Simulation summary

Formula	System	Theory	Remark	Total IR intensity of their stretching modes before the reaction step (electric field normal to the surface) [km/mol]
hydrogen-covered 2×1 silicon (001) surface	cell's unreacted Si-H bonds (14, held in place) around the step H* + H* → H2(g) (with one atom from each of two neighbouring top atoms that aren't dimerised (SiH-H and GeH-H); each site atom also has an outer H), 2.4 nm² cell	PBEsol Born charges	not checked against measurements; rough, from few k-points	182